Relaxed structures from a DFT study of these cases:
- an O vacancy with added Cl near the interface of amorphous HfO2 on amorphous SiO2
- an O vacancy near the interface of amorphous HfO2 on amorphous SiO2

They can include metastable forms and reference structures, such as a clean host or a free molecule. Learned potentials proposed many of the starting structures, and made any amorphous part.

A periodic cell (ClHf40O149Si35, net moment 1 μB), relaxed in r2SCAN:
225
Lattice="11 0 0 0 11 0 0 0 24.3671" pbc="T T T"
O 7.018 3.67 0.061
Hf 8.039 7.349 0.127
Si 7.982 2.356 0.151
Hf 3.293 10.787 0.18
O 1.178 3.261 0.535
O 0.725 8.745 0.499
Hf 4.325 7.639 0.848
O 7.016 1.247 0.902
O 9.31 2.788 1.017
Hf 10.582 4.64 1.127
O 1.623 0.274 1.23
O 6.247 8.028 1.195
Hf 10.808 10.395 1.342
O 8.716 5.785 1.391
O 9.032 8.685 1.408
Hf 7.274 10.084 1.48
O 3.971 0.914 1.818
O 3.433 9.298 1.851
O 9.016 0.147 1.973
Hf 2.209 2.118 2.039
O 0.614 5.918 2.279
O 3.45 6.74 2.433
O 4.165 3.404 2.454
Hf 5.656 1.973 2.591
O 0.186 1.448 2.876
O 7.384 3.005 2.922
O 5.844 10.806 2.886
O 0.228 9.146 2.969
Hf 9.253 1.901 3.076
Hf 7.887 4.981 3.147
O 9.819 4.137 3.185
Hf 1.669 7.67 3.219
O 7.576 9.168 3.316
O 1.548 3.513 3.371
Hf 9.367 8.295 3.438
Hf 3.739 10.482 3.47
Hf 3.998 5.104 3.611
O 5.959 5.518 3.586
O 2.56 1.043 3.888
O 8.369 6.667 4.193
Hf 0.384 5.035 4.308
O 8.22 0.61 4.369
O 5.375 1.708 4.532
O 10.972 7.158 4.468
O 2.776 8.803 4.45
O 2.206 6.012 4.553
Hf 6.697 10.135 4.828
Hf 1.145 2.035 4.959
O 10.033 2.349 5.111
O 4.716 10.221 5.183
O 3.934 3.945 5.296
O 7.664 4.447 5.331
O 9.349 9.104 5.347
O 6.16 8.216 5.424
O 4.443 6.379 5.547
O 0.343 0.201 5.667
Hf 6.546 6.246 5.653
O 1.324 3.93 5.78
O 10.188 5.331 6.013
Hf 9.276 0.321 6.064
Hf 4.17 8.43 6.147
Hf 4.497 2.213 6.219
Hf 9.949 7.356 6.314
Hf 9.074 3.633 6.471
O 2.483 1.686 6.551
Hf 2.802 5.23 6.557
O 7.366 10.631 6.692
O 8.073 6.92 6.935
O 8.461 1.828 7.127
O 0.589 8.15 7.21
O 2.907 9.871 7.168
Hf 0.964 10.162 7.21
O 6.048 2.884 7.413
O 4.961 0.633 7.455
O 3.269 7.009 7.634
O 6.003 5.652 7.718
O 9.911 10.361 7.799
O 0.031 3.021 7.87
O 3.482 3.767 7.918
O 1.248 5.576 7.95
O 5.109 8.776 7.912
Hf 6.852 0.977 8.153
O 8.839 4.353 8.342
Hf 1.868 2.292 8.439
O 1.006 0.459 8.759
Hf 7.743 6.135 8.805
Hf 5.309 4.027 8.946
Hf 4.093 10.424 8.862
O 9.715 6.702 9.01
Hf 1.673 7.391 8.954
Hf 10.797 4.633 9.06
Hf 4.698 7.389 9.366
O 3.409 1.401 9.492
O 3.075 8.809 9.525
O 6.135 10.505 9.537
O 8.465 1.126 9.631
O 6.763 7.575 9.77
O 0.389 8.914 9.811
Hf 10.161 10.783 9.778
O 5.955 2.27 10.001
O 6.968 4.633 10.023
O 1.36 3.45 10.107
O 0.629 6.125 10.389
O 3.047 6.537 10.37
Hf 7.991 2.902 10.536
O 8.97 9.274 10.62
O 9.848 3.725 10.782
Hf 10.216 7.588 10.804
Hf 6.967 9.347 10.926
O 10.771 0.947 11.248
O 4.99 8.396 11.302
O 4.006 10.717 11.294
Hf 4.189 1.715 11.38
Cl 4.168 4.233 11.423
Hf 0.359 2.731 11.705
O 8.735 6.538 11.698
Hf 2.058 5.927 11.98
Si 4.134 9.416 12.239
O 7.242 10.826 12.192
O 2.359 1.863 12.389
O 7.846 2.41 12.385
O 0.538 7.3 12.512
O 5.428 1.592 12.889
O 0.888 4.468 12.901
O 7.124 8.125 12.935
O 2.712 9.012 12.895
Si 6.989 1.183 13.024
Si 8.245 6.939 13.162
O 3.261 6.343 13.488
O 5.12 9.705 13.518
Si 1.752 1.503 13.886
O 0.385 2.396 13.878
O 7.632 5.755 14.048
O 9.45 7.676 13.972
O 1.372 10.95 14.011
Si 0.023 7.307 14.085
Si 6.183 8.696 14.189
Si 1.998 9.495 14.289
O 9.515 4.029 14.48
Si 0.157 4.229 14.477
O 7.478 0.978 14.555
Si 4.262 6.243 14.733
O 5.421 7.394 14.731
O 4.909 4.747 14.81
O 0.284 5.9 14.767
O 0.822 8.514 14.774
O 2.823 1.913 14.99
Si 8.299 4.814 15.202
O 7.214 9.427 15.193
O 3.083 9.534 15.467
Si 7.798 10.887 15.679
O 7.133 3.883 15.842
O 0.681 3.823 15.976
Si 5.531 3.934 16.085
O 3.497 6.456 16.15
O 9.365 10.925 16.121
O 4.979 2.423 16.265
O 8.859 5.771 16.388
Si 3.462 1.92 16.478
O 0.458 1.334 16.914
Si 3.461 9.912 16.981
O 7.045 0.248 17.056
O 3.289 0.494 17.191
Si 0.979 2.867 17.229
O 5.023 9.665 17.193
Si 10.095 0.594 17.417
O 2.586 2.908 17.41
O 5 4.699 17.43
Si 4.262 6.143 17.545
O 5.482 7.167 17.753
Si 9.009 5.769 17.993
O 2.635 9.018 18.027
Si 6.242 10.27 18.034
O 9.222 1.748 18.169
O 10.361 6.527 18.45
O 8.87 4.269 18.54
O 7.105 8.998 18.544
O 0.284 3.303 18.629
O 10.361 10.481 18.565
O 3.198 6.447 18.721
O 7.825 6.524 18.733
Si 6.595 7.498 18.858
Si 9.733 3.024 19.036
Si 2.683 7.921 19.218
O 5.86 0.127 19.345
O 1.213 7.78 19.788
Si 10.707 7.245 19.861
Si 9.822 10.16 20.069
O 9.798 8.55 20.203
O 6.003 7.272 20.34
O 8.336 10.739 20.326
O 3.681 8.467 20.388
Si 6.886 0.403 20.565
O 9.528 2.81 20.632
O 7.048 1.991 20.751
O 10.518 6.156 21.055
O 10.795 10.884 21.15
Si 4.72 7.573 21.267
Si 8.205 2.773 21.57
O 3.905 6.252 21.706
O 7.674 4.251 21.935
O 6.205 10.784 21.883
O 0.918 1.882 22.546
O 5.339 8.38 22.543
Si 0.353 0.342 22.595
Si 10.657 6.574 22.624
O 1.016 7.517 22.588
O 2.525 4.122 22.747
O 5.131 4.197 22.72
Si 3.814 5.129 22.888
O 1.665 10.305 22.89
O 8.44 1.993 22.989
Si 6.636 4.604 23.142
O 9.393 7.428 23.093
Si 6.119 9.712 23.058
Si 1.912 2.799 23.466
Si 1.539 8.715 23.503
O 6.768 6.132 23.553
O 10.784 5.335 23.665
O 10.394 0.059 23.834
O 3.129 8.672 23.836
O 7.526 9.383 23.782
O 3.063 1.792 24.015
O 3.862 5.94 24.275
O 5.27 10.322 24.307

A periodic cell (ClHf40O149Si35, charge -1), relaxed in r2SCAN:
225
Lattice="11 0 0 0 11 0 0 0 24.3671" pbc="T T T"
O 3.838 5.885 0.004
O 7.017 3.661 0.072
Hf 7.962 7.385 0.149
Si 8.019 2.367 0.154
Hf 3.219 10.757 0.258
O 0.69 8.653 0.493
O 1.114 3.326 0.611
O 7.048 1.23 0.872
O 9.329 2.817 1.025
Hf 4.268 7.596 0.962
Hf 10.546 4.736 1.164
O 6.189 8.069 1.249
O 8.65 5.798 1.32
Hf 10.761 10.258 1.327
O 1.508 0.249 1.364
O 8.994 8.686 1.485
Hf 7.354 10.133 1.55
O 3.896 0.897 1.871
O 3.452 9.317 1.855
O 9.097 0.22 2.011
Hf 2.173 2.159 2.109
O 4.152 3.345 2.427
O 0.554 5.98 2.372
Hf 5.654 1.944 2.524
O 3.347 6.732 2.529
O 5.81 10.793 2.81
O 7.376 2.982 2.866
O 0.265 1.678 3.048
Hf 7.757 4.965 3.035
O 0.195 9.097 3.04
Hf 9.317 2.01 3.14
O 9.757 4.259 3.13
O 1.716 3.683 3.443
O 5.829 5.481 3.429
Hf 1.591 7.586 3.386
O 7.681 9.391 3.448
Hf 3.66 10.5 3.508
Hf 3.851 4.988 3.63
Hf 9.352 8.312 3.605
O 2.613 1.139 4.002
O 8.153 6.732 4.026
O 8.355 0.753 4.459
O 5.562 1.626 4.486
Hf 0.281 4.994 4.476
O 2.762 8.846 4.486
O 10.868 7.104 4.634
O 2.159 6.02 4.699
Hf 6.607 10.407 4.823
Hf 1.135 2.126 5.064
O 10.132 2.848 5.097
O 7.571 4.532 5.229
O 3.933 3.872 5.311
O 6.087 8.4 5.299
O 4.611 10.408 5.253
Hf 6.588 6.442 5.44
O 9.314 8.997 5.546
O 4.553 6.354 5.618
O 0.22 0.345 5.697
O 1.367 3.969 5.914
Hf 4.472 2.056 6.122
Hf 9.192 0.164 6.232
O 10.116 5.352 6.209
Hf 4.161 8.495 6.186
Hf 8.86 3.709 6.501
O 2.434 1.631 6.646
Hf 2.896 5.208 6.654
Hf 9.923 7.35 6.666
O 7.261 10.72 6.696
O 7.896 6.784 7.01
O 8.607 1.829 7.149
O 5.987 2.906 7.189
O 0.679 8.256 7.249
O 2.947 9.901 7.234
Hf 1.03 10.3 7.196
O 4.911 0.754 7.609
O 3.289 7.094 7.58
O 1.308 5.635 7.946
O 5.151 8.819 7.913
O 9.975 10.239 7.867
O 3.534 3.724 7.992
O 0.152 3.006 8.088
Hf 6.872 1.158 8.3
O 8.877 4.415 8.418
O 5.742 5.788 8.373
Hf 1.997 2.358 8.554
O 1.011 0.473 8.782
O 9.77 6.874 8.874
Hf 1.731 7.467 8.928
Hf 5.559 3.793 8.976
Hf 10.847 4.681 9.044
Hf 4.122 10.494 8.971
Hf 7.766 6.147 9.066
Hf 4.79 7.435 9.325
O 3.144 8.817 9.574
O 6.142 10.53 9.553
O 8.521 0.969 9.68
O 3.311 1.334 9.69
O 6.827 7.731 9.761
Hf 10.229 10.79 9.837
O 0.472 8.921 9.925
O 5.798 2.114 10.173
O 7.019 4.609 10.226
O 3.182 6.406 10.19
O 1.54 3.641 10.295
O 0.673 6.171 10.338
Hf 8.11 2.903 10.425
O 9.059 9.279 10.719
O 9.955 3.751 10.773
Hf 10.352 7.642 10.923
Hf 7.04 9.438 10.914
O 10.871 0.971 11.282
O 8.651 6.454 11.317
O 5.042 8.377 11.315
O 4.133 10.709 11.392
Hf 4.259 1.702 11.536
Cl 4.367 4.236 11.561
Hf 0.417 2.763 11.749
Hf 2.201 5.677 11.769
O 7.884 2.376 12.328
Si 4.209 9.376 12.288
O 7.245 10.808 12.282
O 0.864 7.204 12.434
O 2.378 1.894 12.479
Si 8.28 6.837 12.84
O 7.185 8.051 12.83
O 2.756 9.068 12.923
O 0.928 4.475 12.963
Si 7.057 1.206 13.064
O 5.479 1.587 13.07
O 3.317 6.314 13.344
O 9.647 7.624 13.321
O 5.183 9.592 13.592
O 0.395 2.417 13.947
O 7.815 5.709 13.861
Si 0.16 7.253 13.903
Si 1.756 1.518 13.951
Si 6.301 8.583 14.146
O 1.355 10.97 14.062
Si 1.99 9.512 14.285
Si 0.183 4.224 14.507
O 7.615 0.949 14.578
O 9.554 3.96 14.594
Si 4.285 6.195 14.607
O 4.856 4.667 14.736
O 5.553 7.249 14.661
O 0.777 8.518 14.67
O 0.163 5.923 14.75
O 2.831 1.91 15.061
Si 8.323 4.832 15.145
O 7.369 9.324 15.121
O 3.032 9.527 15.502
Si 7.917 10.799 15.64
O 7.119 3.93 15.747
O 0.792 3.908 16
Si 5.524 3.922 16.02
O 3.523 6.476 16.027
O 9.48 10.864 16.115
O 5.016 2.407 16.297
O 8.759 5.87 16.325
Si 3.496 1.915 16.532
O 0.503 1.393 16.884
O 7.162 0.108 17.028
Si 3.475 9.911 16.992
O 5.048 9.672 17.149
O 3.315 0.489 17.243
Si 1.032 2.915 17.239
O 5.002 4.726 17.346
Si 10.171 0.604 17.392
Si 4.239 6.156 17.446
O 2.634 2.913 17.472
O 5.434 7.189 17.743
Si 8.948 5.79 17.929
O 2.66 9.02 18.048
Si 6.271 10.233 18.018
O 9.262 1.738 18.137
O 8.879 4.255 18.386
O 10.284 6.555 18.419
O 0.296 3.332 18.626
O 3.152 6.418 18.617
O 7.041 8.954 18.648
O 10.493 10.524 18.561
O 7.752 6.461 18.73
Si 6.527 7.441 18.888
Si 9.733 3.045 18.98
Si 2.667 7.873 19.189
O 5.911 0.186 19.27
O 1.19 7.717 19.737
Si 10.662 7.253 19.833
Si 9.886 10.204 20.038
O 9.807 8.596 20.164
O 8.412 10.829 20.216
O 5.93 7.141 20.353
O 3.648 8.39 20.384
Si 6.94 0.426 20.498
O 9.495 2.89 20.58
O 7.05 2.01 20.754
O 10.425 6.195 21.045
O 10.837 10.889 21.165
Si 4.683 7.532 21.301
Si 8.2 2.814 21.56
O 3.848 6.245 21.799
O 6.314 10.72 21.786
O 7.636 4.276 21.943
O 0.943 7.572 22.523
O 5.338 8.398 22.511
Si 0.337 0.323 22.638
O 0.863 1.877 22.634
Si 10.583 6.626 22.616
O 2.489 4.102 22.81
O 5.1 4.183 22.764
O 8.48 2.042 22.977
Si 3.779 5.106 22.967
Si 6.073 9.757 23.028
O 1.661 10.298 22.963
O 9.315 7.475 23.099
Si 6.608 4.606 23.167
Si 1.53 8.674 23.511
Si 1.839 2.814 23.561
O 6.713 6.138 23.58
O 10.763 5.412 23.672
O 10.345 10.976 23.832
O 3.103 8.591 23.881
O 7.435 9.434 23.856
O 5.119 10.483 24.103
O 2.952 1.809 24.167

A periodic cell (ClHf40O149Si35, charge -1), relaxed in r2SCAN:
225
Lattice="11 0 0 0 11 0 0 0 24.3671" pbc="T T T"
O 7.021 3.677 0.043
Si 7.976 2.356 0.147
Hf 8.056 7.345 0.131
Hf 3.322 10.799 0.158
O 1.219 3.243 0.52
O 0.752 8.77 0.518
Hf 4.333 7.643 0.849
O 7.006 1.25 0.885
O 9.313 2.784 0.998
Hf 10.595 4.62 1.122
O 1.655 0.291 1.183
O 6.258 8.018 1.182
O 8.74 5.773 1.368
O 9.035 8.682 1.401
Hf 10.828 10.444 1.369
Hf 7.272 10.088 1.473
O 3.977 0.927 1.805
O 3.462 9.307 1.832
O 8.999 0.148 1.958
Hf 2.212 2.111 2.05
O 0.632 5.896 2.262
O 3.456 6.745 2.424
O 4.144 3.407 2.468
Hf 5.647 1.979 2.611
O 0.165 1.373 2.801
O 7.386 2.998 2.896
O 5.847 10.817 2.883
O 0.231 9.162 2.965
Hf 9.253 1.895 3.074
Hf 7.902 4.97 3.137
O 9.83 4.123 3.164
Hf 1.665 7.666 3.204
O 7.575 9.171 3.302
O 1.5 3.467 3.375
Hf 9.37 8.305 3.423
Hf 3.74 10.476 3.465
Hf 4.012 5.121 3.63
O 5.974 5.514 3.564
O 2.539 1.024 3.874
O 8.385 6.669 4.16
Hf 0.395 5.024 4.307
O 8.227 0.61 4.362
O 10.978 7.158 4.44
O 2.778 8.802 4.416
O 5.363 1.721 4.543
O 2.209 6.009 4.539
Hf 6.696 10.127 4.827
Hf 1.165 2.025 4.992
O 10.061 2.34 5.085
O 4.718 10.211 5.166
O 3.928 3.944 5.29
O 7.713 4.435 5.274
O 9.355 9.112 5.326
O 6.165 8.209 5.402
O 4.455 6.367 5.532
Hf 6.576 6.239 5.631
O 0.356 0.189 5.686
O 1.338 3.933 5.779
O 10.202 5.334 5.995
Hf 9.287 0.3 6.058
Hf 4.171 8.415 6.14
Hf 4.516 2.24 6.261
Hf 9.961 7.359 6.29
Hf 9.091 3.623 6.463
O 2.488 1.68 6.557
Hf 2.814 5.23 6.584
O 7.368 10.63 6.68
O 8.096 6.957 6.907
O 8.482 1.818 7.107
O 2.912 9.88 7.13
O 0.571 8.148 7.216
Hf 0.977 10.151 7.236
O 4.964 0.624 7.442
O 6.071 2.869 7.433
O 6.113 5.549 7.581
O 3.224 7.04 7.597
O 9.895 10.348 7.8
O 0.031 3.018 7.851
O 3.497 3.734 7.902
O 5.114 8.76 7.876
O 1.254 5.555 7.968
Hf 6.854 0.985 8.133
O 8.849 4.37 8.305
Hf 1.871 2.276 8.447
O 0.972 0.463 8.768
Hf 7.717 6.138 8.765
Hf 4.124 10.379 8.847
Hf 5.301 4.125 8.965
O 9.691 6.686 9.022
Hf 1.669 7.388 8.969
Hf 10.784 4.622 9.059
Hf 4.696 7.41 9.413
O 3.389 1.357 9.487
O 3 8.845 9.492
O 6.16 10.512 9.521
O 8.449 1.131 9.624
O 6.759 7.592 9.754
O 0.35 8.911 9.816
Hf 10.142 10.772 9.779
O 7.003 4.626 10.011
O 5.917 2.286 10.055
O 1.344 3.426 10.103
O 0.6 6.101 10.407
O 3.005 6.604 10.425
Hf 7.96 2.884 10.551
O 8.947 9.274 10.641
O 9.829 3.7 10.771
Hf 10.188 7.574 10.796
Hf 6.947 9.351 10.922
O 10.74 0.933 11.262
Hf 4.21 1.73 11.346
O 4.045 10.719 11.309
Cl 4.11 4.254 11.397
O 4.985 8.378 11.366
Hf 0.345 2.717 11.699
O 8.73 6.545 11.748
Hf 2.029 5.943 11.994
O 7.201 10.833 12.2
Si 4.137 9.43 12.268
O 2.343 1.854 12.38
O 7.827 2.411 12.411
O 0.504 7.32 12.523
O 5.398 1.612 12.914
O 0.845 4.463 12.897
O 2.705 9.03 12.91
Si 6.953 1.189 13.035
O 7.119 8.14 12.969
Si 8.237 6.956 13.202
O 3.229 6.34 13.521
O 5.104 9.722 13.565
Si 1.746 1.505 13.876
O 0.374 2.393 13.887
O 9.434 7.683 14.031
O 1.361 10.954 14.039
O 7.617 5.769 14.085
Si 0.009 7.311 14.098
Si 6.167 8.702 14.211
Si 1.986 9.498 14.301
O 9.498 4.026 14.5
Si 0.14 4.224 14.47
O 7.449 0.972 14.567
Si 4.244 6.246 14.747
O 5.402 7.397 14.743
O 4.9 4.752 14.83
O 0.272 5.897 14.769
O 0.818 8.511 14.791
O 2.815 1.92 14.986
Si 8.29 4.818 15.222
O 7.193 9.422 15.232
O 3.071 9.529 15.484
Si 7.773 10.889 15.693
O 7.126 3.889 15.869
O 0.669 3.825 15.976
Si 5.522 3.935 16.098
O 9.341 10.928 16.137
O 3.494 6.458 16.174
O 4.973 2.422 16.269
O 8.859 5.768 16.411
Si 3.454 1.923 16.47
O 0.447 1.334 16.916
Si 3.446 9.915 16.992
O 7.016 0.257 17.069
O 3.289 0.5 17.19
Si 0.971 2.867 17.222
O 5.002 9.649 17.231
Si 10.084 0.597 17.422
O 2.578 2.907 17.407
O 4.985 4.685 17.451
Si 4.277 6.144 17.555
O 5.529 7.139 17.73
Si 9.025 5.772 18.011
O 2.608 9.036 18.043
Si 6.228 10.27 18.049
O 9.215 1.754 18.176
O 10.389 6.517 18.458
O 7.105 9.004 18.548
O 0.283 3.304 18.627
O 8.871 4.275 18.566
O 10.357 10.486 18.57
O 3.233 6.474 18.74
O 7.866 6.55 18.766
Si 6.611 7.497 18.857
Si 9.736 3.025 19.044
Si 2.691 7.939 19.231
O 5.853 0.122 19.364
O 1.227 7.774 19.81
Si 10.721 7.242 19.871
Si 9.823 10.16 20.075
O 9.81 8.548 20.201
O 5.992 7.264 20.324
O 8.334 10.73 20.329
O 3.69 8.495 20.393
Si 6.891 0.408 20.571
O 9.544 2.804 20.639
O 7.063 1.997 20.732
O 10.533 6.154 21.061
O 10.792 10.886 21.155
Si 4.723 7.585 21.264
Si 8.214 2.773 21.569
O 3.9 6.269 21.7
O 7.687 4.255 21.921
O 6.215 10.809 21.9
O 0.927 1.88 22.536
O 5.362 8.393 22.523
Si 0.361 0.341 22.6
Si 10.674 6.566 22.634
O 1.028 7.514 22.61
O 2.539 4.123 22.73
O 5.143 4.215 22.69
Si 3.821 5.137 22.877
O 1.67 10.299 22.876
O 8.434 1.988 22.981
Si 6.647 4.614 23.127
O 9.408 7.42 23.093
Si 6.142 9.714 23.057
Si 1.945 2.786 23.446
O 6.781 6.142 23.531
Si 1.551 8.721 23.516
O 10.802 5.316 23.656
O 10.406 0.065 23.841
O 3.147 8.675 23.82
O 7.549 9.38 23.769
O 3.116 1.772 23.927
O 3.873 5.942 24.265
O 5.3 10.311 24.315

A periodic cell (ClHf40O149Si35, net moment 1 μB), relaxed in r2SCAN:
225
Lattice="11 0 0 0 11 0 0 0 24.3671" pbc="T T T"
O 3.86 5.885 0
O 7.038 3.646 0.098
Si 8.044 2.354 0.163
Hf 8.001 7.374 0.151
Hf 3.234 10.743 0.266
O 0.745 8.622 0.501
O 1.138 3.308 0.593
O 7.088 1.211 0.892
Hf 4.309 7.597 0.937
O 9.353 2.811 1.041
Hf 10.576 4.709 1.154
O 8.694 5.769 1.333
O 6.226 8.07 1.262
Hf 10.78 10.232 1.283
O 1.514 0.256 1.357
O 9.032 8.678 1.475
Hf 7.362 10.108 1.552
O 3.936 0.876 1.869
O 3.432 9.293 1.884
O 9.142 0.196 2.022
Hf 2.225 2.165 2.082
O 4.204 3.331 2.386
O 0.565 5.996 2.354
Hf 5.692 1.931 2.546
O 3.391 6.726 2.505
O 7.418 2.961 2.889
O 5.853 10.804 2.863
Hf 7.792 4.949 3.031
O 0.223 9.127 3.025
O 0.305 1.769 3.058
Hf 9.325 1.97 3.129
O 9.804 4.213 3.205
Hf 1.655 7.659 3.321
O 1.834 3.757 3.373
O 5.858 5.469 3.438
O 7.682 9.322 3.425
Hf 3.708 10.51 3.516
Hf 3.835 4.961 3.572
Hf 9.393 8.315 3.603
O 2.629 1.141 3.983
O 8.221 6.692 4.04
O 8.304 0.691 4.424
Hf 0.343 5.096 4.386
O 5.516 1.696 4.517
O 2.781 8.856 4.497
O 10.939 7.154 4.613
O 2.207 6.067 4.66
Hf 6.689 10.32 4.867
Hf 1.147 2.116 5.029
O 10.008 2.51 5.206
O 7.542 4.485 5.231
O 4.688 10.352 5.232
O 3.947 3.946 5.33
Hf 6.572 6.399 5.396
O 6.153 8.361 5.352
O 9.311 8.977 5.545
O 0.306 0.3 5.66
O 4.561 6.39 5.659
O 1.309 3.988 5.819
O 10.104 5.354 6.087
Hf 9.257 0.455 6.195
Hf 4.506 2.157 6.158
Hf 4.183 8.489 6.171
Hf 8.887 3.749 6.465
O 2.493 1.727 6.613
Hf 2.845 5.269 6.611
Hf 9.876 7.335 6.623
O 7.367 10.759 6.723
O 7.856 6.698 7.009
O 2.936 9.921 7.173
Hf 0.996 10.226 7.166
O 8.496 1.936 7.253
O 0.611 8.226 7.262
O 5.998 2.967 7.378
O 4.943 0.736 7.543
O 3.227 7.116 7.569
O 9.977 10.407 7.83
O 1.243 5.629 7.919
O 5.117 8.847 7.923
O 0.118 2.99 8.015
O 3.471 3.816 8.013
Hf 6.859 1.082 8.315
O 8.857 4.405 8.393
Hf 1.948 2.329 8.528
O 5.621 5.797 8.458
O 1.13 0.419 8.771
O 9.713 6.858 8.884
Hf 1.687 7.439 8.936
Hf 4.041 10.515 8.902
Hf 5.332 3.849 9.035
Hf 10.821 4.645 9.048
Hf 7.715 6.127 9.047
Hf 4.745 7.485 9.352
O 3.086 8.842 9.549
O 3.426 1.455 9.627
O 6.058 10.54 9.58
O 8.491 0.908 9.729
O 6.798 7.732 9.76
Hf 10.233 10.753 9.821
O 0.42 8.897 9.902
O 6.991 4.533 10.13
O 5.888 2.173 10.162
O 1.477 3.585 10.229
O 3.141 6.427 10.207
O 0.632 6.145 10.343
Hf 8.083 2.839 10.465
O 9.031 9.269 10.702
O 9.915 3.719 10.772
Hf 10.286 7.612 10.905
Hf 7.014 9.443 10.916
O 10.888 0.966 11.229
O 8.588 6.431 11.329
O 5.001 8.411 11.316
O 4.024 10.727 11.396
Hf 4.251 1.692 11.531
Cl 4.321 4.24 11.552
Hf 0.404 2.753 11.737
Hf 2.164 5.744 11.822
Si 4.165 9.4 12.299
O 7.233 10.81 12.285
O 7.903 2.366 12.359
O 0.82 7.238 12.428
O 2.386 1.909 12.465
O 7.145 8.066 12.826
O 0.917 4.485 12.938
Si 8.23 6.84 12.851
O 5.483 1.605 13.047
O 2.735 9.045 12.951
Si 7.054 1.199 13.083
O 9.603 7.625 13.313
O 3.298 6.322 13.372
O 5.16 9.632 13.583
Si 1.757 1.526 13.941
O 0.393 2.423 13.921
O 7.77 5.725 13.885
Si 0.116 7.277 13.904
O 1.351 10.979 14.039
Si 6.27 8.614 14.149
Si 1.964 9.518 14.303
Si 0.166 4.235 14.491
O 7.594 0.956 14.594
O 9.536 3.975 14.55
Si 4.274 6.212 14.639
O 4.86 4.69 14.747
O 0.154 5.934 14.728
O 5.517 7.287 14.666
O 0.733 8.539 14.673
O 2.83 1.91 15.05
Si 8.312 4.833 15.148
O 7.345 9.341 15.122
O 2.998 9.535 15.526
Si 7.9 10.806 15.66
O 7.115 3.925 15.753
O 0.763 3.908 15.981
Si 5.52 3.931 16.032
O 3.511 6.48 16.055
O 9.465 10.868 16.118
O 5.004 2.416 16.291
O 8.777 5.852 16.328
Si 3.485 1.925 16.529
O 0.489 1.395 16.88
O 7.143 0.127 17.041
Si 3.46 9.924 17.012
O 3.301 0.505 17.248
Si 1.013 2.921 17.228
O 5.035 9.687 17.164
Si 10.161 0.602 17.397
O 5 4.729 17.36
O 2.617 2.932 17.45
Si 4.243 6.162 17.469
O 5.446 7.193 17.738
Si 8.957 5.781 17.935
Si 6.261 10.244 18.033
O 9.256 1.734 18.15
O 2.659 9.033 18.077
O 8.861 4.251 18.405
O 10.301 6.534 18.424
O 0.285 3.342 18.615
O 3.169 6.43 18.647
O 7.049 8.965 18.637
O 10.474 10.51 18.555
O 7.768 6.477 18.724
Si 6.54 7.453 18.881
Si 9.728 3.044 18.987
Si 2.673 7.884 19.215
O 5.913 0.18 19.301
Si 10.671 7.24 19.836
O 1.193 7.72 19.754
Si 9.883 10.185 20.038
O 9.804 8.576 20.166
O 5.944 7.159 20.348
O 8.413 10.811 20.254
O 3.65 8.396 20.417
Si 6.943 0.418 20.528
O 9.509 2.883 20.59
O 7.063 2.003 20.78
O 10.445 6.177 21.049
O 10.863 10.868 21.144
Si 4.702 7.529 21.306
Si 8.22 2.806 21.574
O 3.882 6.23 21.797
O 6.304 10.729 21.824
O 7.663 4.269 21.971
O 0.983 7.536 22.532
O 5.364 8.377 22.531
Si 0.362 0.302 22.614
O 0.898 1.853 22.62
Si 10.617 6.599 22.616
O 2.518 4.088 22.806
O 5.126 4.169 22.784
O 8.508 2.033 22.992
Si 3.806 5.095 22.965
Si 6.095 9.737 23.049
O 1.682 10.276 22.959
O 9.358 7.453 23.113
Si 6.631 4.593 23.191
Si 1.867 2.796 23.545
Si 1.566 8.652 23.504
O 6.736 6.123 23.617
O 10.789 5.381 23.675
O 10.361 10.953 23.802
O 3.139 8.593 23.877
O 7.471 9.413 23.856
O 2.98 1.796 24.171
O 5.158 10.427 24.172
